PW91 gives BaSrAl7Ge (P4mm) (+1% biaxial strain in the (001) plane) a computed Eg of 0.00 eV.
DFT (LDA) predicts that tetragonal TiVCN (P4/mmm, No. 123) (-2% uniaxial strain along [001]) has a V/N of 8.8 Å^3/atom.
DFT (r2SCAN) predicts that PdNi3GeSi3 (Pm) (+2% biaxial strain in the (100) plane, other dimensions held) has an electronic density of states near the Fermi level (within about 0.2 eV) of 0.287 states/eV per atom, a strain energy per atom of 11.24 meV atom⁻¹ and an average in-plane stress (tensile positive) of 6.605 GPa.
PET-OMat-S (machine-learned potential) predicts that Cd4S2SeTe (R3m) (-2% biaxial strain in the (0001) plane) has a strain energy per atom of 5.968 meV atom⁻¹ and an average in-plane stress (tensile positive) of -1.623 GPa.